Calculated properties

A surface Cu atom (bonded to 9 Cu, and to Mo of the adsorbate; 0.1 Å below the adsorbate-free surface's top heavy atom) beside the adsorbed product of the step MoOCl4 → MoOCl3* + Cl* on bare Cu(111) (coverage 1.14 per nm²) was studied in r²SCAN on r²SCAN+rVV10 geometries (remark: may be in another magnetic state; the product may have lower forms), where its Bader charge of Cu (ground state) equals -0.22 e and its Bader charge of Cu (with the core hole, counting its charge) equals 0.27 e.